MACE-MPA-0 (machine-learned potential) gives B6CaO12Sr2 (R-3, rhombohedral) a Hill shear modulus of 26.98 GPa, a VRH Young's modulus of 69.85 GPa, an elastic modulus C11 of 157.6 GPa, an elastic modulus C12 of 55.72 GPa, an elastic modulus C13 of 20.86 GPa and an elastic modulus C33 of 63.79 GPa. MACE-MPA-0 (machine-learned potential) gives YGaO3 (Pm-3m) a Hill shear modulus of 93.25 GPa, a VRH Young's modulus of 240.2 GPa, an elastic modulus C11 of 318.2 GPa, an elastic modulus C12 of 124.1 GPa, an elastic modulus C44 of 90.79 GPa and a VRH Poisson's ratio of 0.288.